Calculated properties

We ran r2SCAN+rVV10//rev-vdW-DF2 on the reaction dmap* → CH3N(CH3)CH2C(CH3)O* + H* on Al/Ni-terminated NiAl(110) precovered with 2.4 dmap per nm² (1.64 nm² cell, dmap: 1-dimethylamino-2-propoxide) (remark: the same calculation in rev-vdW-DF2 missed its lab check on clean surfaces' barriers; the layer rearranges into a lower form than its reference; the layer has a lower arrangement that the search missed; the layer rearranges into a higher form than its reference, and a lower one may exist) and found that its reverse activation barrier from the separately adsorbed products is 0.58 eV. We ran DFT-r2SCAN on a Ga atom (bonded to 4 O; 3.44 Å from the defect) at interstitial H (charge -1; as H on metal; nearest metals Zn at 1.6 Å, Zn at 1.8 Å, Ga at 2.5 Å, Zn at 3.1 Å and Zn at 3.3 Å) in amorphous oxide with a metal composition of In:Ga:Zn = 1:3:6 (remark: not checked against measurements; a learned potential made the glass; usually not the lowest form at this charge; without the cell's charged background, about 0.2 eV higher per unit of positive charge; with the core hole its sign may differ) and found that its initial-state Ga 1s binding-energy shift (relative to its element's mean in the defect-free film) is -0.38 eV and its initial-state Ga 1s binding-energy shift (relative to the same atom without the defect) is -0.09 eV. We ran DFT-HSE06 on a N–Ga defect pair (NO–GaIn) in cubic indium oxide (spin-1 defect with charge +3, at the indium site surrounded by 6 oxygen atoms at an average of 2.19 Å, symmetry close to C1) (remark: such values missed their lab check; the ground state is unsure; not corrected for spin contamination) and found that its zero-field splitting D (spin-spin part only) is 32944 MHz and its size of the zero-field splitting E (spin-spin part only) is 190 MHz. When an O atom (bonded to 2 Ga and 1 Zn at 1.83 to 1.93 Å) (the lower in coupling of 2 such) in a-GaZnO (Ga:Zn = 2:1) (pristine, quenched model 8) is calculated with r2SCAN with semicore states (remark: such values missed their lab check; a learned potential made the glass), the quadrupole coupling C_Q of ¹⁷O is 4.73 MHz.